First-principles data

ordered Ta₀.₂Nb₀.₈N (space group No. 38), biaxially strained by +0.75% in the (001) plane
functional: r²SCAN
longest center-to-vertex distance in the N coordination polyhedron: 2.252 Å
(001) out-of-plane strain: -0.421 %

HfZr₃TiN₅ (space group No. 8), uniaxial [001] strain of -2.4%
functional: GGA-PBEsol
longest center-to-vertex distance in the N coordination polyhedron: 2.318 Å
mean transverse normal strain: 0.736 %

ZrNbMo2N4 (space group P2/m), -1.5% biaxial strain in the (001) plane
functional: GGA-PBEsol
longest center-to-vertex distance in the N coordination polyhedron: 2.251 Å
(001) out-of-plane strain: 0.708 %

Sn₃Ge₂SiN₈ (space group No. 12), uniaxial [001] strain of -1%
functional: GGA-PBEsol
longest center-to-vertex distance in the N coordination polyhedron: 2.127 Å
mean transverse normal strain: 0.240 %

ordered Ta₀.₅Nb₀.₅N (space group No. 5), uniaxial [100] strain of -3.6%
functional: GGA-PBE
longest center-to-vertex distance in the N coordination polyhedron: 2.267 Å
mean transverse normal strain: 0.821 %

Ti₃HfCN₃ (space group No. 38), biaxially strained by +0.75% in the (100) plane
functional: GGA-PBE
longest center-to-vertex distance in the N coordination polyhedron: 2.248 Å
(100) out-of-plane strain: -0.442 %

YInN₂ (space group No. 11), biaxially strained by +3% in the (010) plane
functional: r²SCAN
longest center-to-vertex distance in the N coordination polyhedron: 2.586 Å
(010) out-of-plane strain: -2.044 %

Ge3Si3N8 (space group C2), +2.25% biaxial strain in the (010) plane
functional: GGA-PBE
longest center-to-vertex distance in the N coordination polyhedron: 1.908 Å
(010) out-of-plane strain: -2.343 %

InGa₅N₆ (space group No. 8), biaxially strained by +1.5% in the (001) plane
functional: GGA-PBEsol
longest center-to-vertex distance in the N coordination polyhedron: 2.132 Å
(001) out-of-plane strain: -1.208 %

ZrTi5N6 (space group C2/m), +1% biaxial strain in the (001) plane
functional: r²SCAN
longest center-to-vertex distance in the N coordination polyhedron: 2.217 Å
(001) out-of-plane strain: -0.718 %

Zr₃CN₂ (space group No. 71)
functional: GGA-PBEsol
longest center-to-vertex distance in the N coordination polyhedron: 2.312 Å

Y₂Sc₃N₅ (space group No. 12), uniaxial [100] strain of +0.8%
functional: GGA-PBEsol
longest center-to-vertex distance in the N coordination polyhedron: 2.404 Å
mean transverse normal strain: -0.155 %

ordered Hf₀.₇₅Zr₀.₂₅N (space group No. 12), uniaxial [010] strain of +1.5%
functional: r²SCAN
longest center-to-vertex distance in the N coordination polyhedron: 2.319 Å
mean transverse normal strain: -0.416 %

ordered In₀.₅Al₀.₅N (space group No. 33), uniaxial [010] strain of +2%
functional: r²SCAN
longest center-to-vertex distance in the N coordination polyhedron: 1.908 Å
mean transverse normal strain: -0.580 %

SiGeN₂O (space group No. 4), biaxially strained by +1% in the (100) plane
functional: GGA-PBEsol
longest center-to-vertex distance in the N coordination polyhedron: 1.839 Å
(100) out-of-plane strain: -0.535 %

Y₆ScAlN₈ (space group No. 12), biaxially strained by -1% in the (001) plane
functional: GGA-PBEsol
longest center-to-vertex distance in the N coordination polyhedron: 2.419 Å
(001) out-of-plane strain: 0.609 %